{"compound": "ZrSiO4", "space_group": "I41/amd", "system": "La on Zr's site next to P on Si's site, charge 0, C2v symmetry", "method": "PBEsol at r2SCAN's lattice", "⟨d(P–O)⟩ over 4 O neighbors of the defect P [Å]": 1.544}